| formula | space group | theory | remark | formation energy [eV/atom] |
|---|---|---|---|---|
| VTaO4 | P-4m2 | DFT-PBEsol | - | -2.49 |
| RuPt₂NiSi₄ | No. 6 | MACE-MPA-0 (machine-learned potential) | - | -0.64 |
| Al₃As₂Sb | No. 119 | SevenNet-0 (machine-learned potential) | - | -0.38 |
| Hf₃ZrO₈ | No. 1 | MS2 | doubtful: it includes the strain energy of another functional's geometry | -3.71 |
| magnesium hafnate | No. 160 | DFT-PBE | doubtful | -2.89 |
| Cd₄Hg₂SeSTe₄ | No. 5 | revTPSS | doubtful: it includes the strain energy of another functional's geometry | -0.29 |
| Co₂Ni₂SiGe | No. 6 | PET-OMat-S (machine-learned potential) | - | -0.36 |
| YGaSn | No. 189 | AM05 | doubtful: it includes the strain energy of another functional's geometry | -0.59 |
| In2Ga3P5 | C2 | DFT-PBEsol | - | -0.31 |
| InGaS2 | P-6m2 | PBEsol+D3(BJ) | - | -0.65 |
| NbSiC₂ | No. 186 | DFT-PBEsol | doubtful: it includes the strain energy of another functional's geometry | 0.13 |
| Ge₃Si₇ | No. 44 | DFT-r2SCAN | - | 0.01 |